Simulation summary

ωB97M-V//ωB97X-D3(BJ) gives gaseous Ir(SiCl2F)F5 (remark: a species has a lower, rearranged form) a ground-state spin multiplicity of 4. transition-state theory on r2SCAN+rVV10 predicts that the reaction MoOF5* + H2 → MoHF5(OH)* on amorphous HfO2 with 6.7 OH per nm², carrying the product of MoF6 → MoF5* + F* (with one of the surface's O pulled off it and onto the Mo in the product's settled form) (1.19 nm² cell, gas at 10 Pa) (remark: not checked against measurements; one patch of a glass that a learned potential made; the precursor's own reaction is doubtful; the product can fall back, so it assumes a further step that takes 1 s; with estimated vibrations) has a log10 of the net rate per site in s⁻¹, ignoring competing reactions (150 °C) of -22.1, a log10 of the net rate per site in s⁻¹, ignoring competing reactions (250 °C) of -19.8, a log10 of the net rate per site in s⁻¹, ignoring competing reactions (350 °C) of -18.3 and a log10 of the net rate per site in s⁻¹, ignoring competing reactions (450 °C) of -17.1. r²SCAN gives wz-GaN:Ca,Hf with 8.33% Ca and 8.33% Hf as percentages of all cation sites (unstressed, disorder represented by a single Ga40Ca4Hf4N48 quasirandom cell) (remark: not checked against measurements) a lattice constant a of 3.270 Å and a lattice constant c of 5.236 Å. ωB97M-V//ωB97X-D3(BJ) gives the gas-phase ligand-exchange reaction NbF5 + TiCl4 → NbClF4 + TiCl3F (remark: not checked against measurements) a reaction enthalpy at 298 K of 3.8 kJ/mol, a Gibbs energy of reaction at 100 °C and 1 bar of -3.7 kJ/mol, a Gibbs energy of reaction at 200 °C and 1 bar of -5.8 kJ/mol, a Gibbs energy of reaction at 300 °C and 1 bar of -7.9 kJ/mol and a Gibbs energy of reaction at 400 °C and 1 bar of -10.0 kJ/mol. r2SCAN + T-matrix and Boltzmann transport predicts that Cu on Mg's site in MgO [Fm-3m] (charge -1, no free-carrier scattering, 1e20 defects/cm³) (remark: this method missed its lab check on dopants that give free carriers; the defect's scattering is probably a little low) has a lattice thermal conductivity at 300 K (with only the defect's force-constant change) of 44.4 W/(m K). r2SCAN+rVV10//rev-vdW-DF2 gives the reaction Al(hfac)(CH3)2* → Al(hfac)(CH3)* + CH3* on Al-terminated θ-CuAl2(001) (hfac: hexafluoroacetylacetonate) (remark: this method puts whole depositions too far uphill) a reaction energy (each species adsorbed separately) of -0.23 eV. r2SCAN+rVV10 gives a short-circuited Mo(110)/Hf0.5Zr0.5O2(001)/Mo(110) capacitor with a polar Pca2_1 film (8 cation planes thick, ordered alloy, bcc Mo strained to fit the film, abrupt single-domain model, polarization counted from cubic fluorite, polarized from bottom to top, with one O vacancy between cation planes 2 and 3 from the bottom, on a site that is threefold in the bulk, one per 79 Å², neutral cell) (remark: not checked against measurements) a vacancy formation energy (relative to O2 at 0 K, uncorrected) of 6.60 eV, a number of electrons that the defect gives the bottom electrode's own atoms (Bader) of 0.36 and a number of electrons that the defect gives the top electrode's own atoms (Bader) of 0.08. HSE06 gives the point defect B(i) in InGaZnO4 [P2/m] (ordered cations, minimum-energy point on the diffusion path) (remark: a rival form or path lies close; not checked against measurements) a lowest principal value of the elastic dipole (positive if it expands the crystal) (charge +3, Fermi level at the valence band top) of 5.2 eV, a middle principal value of the elastic dipole (positive if it expands the crystal) (charge +3, Fermi level at the valence band top) of 12.9 eV and a highest principal value of the elastic dipole (positive if it expands the crystal) (charge +3, Fermi level at the valence band top) of 33.4 eV.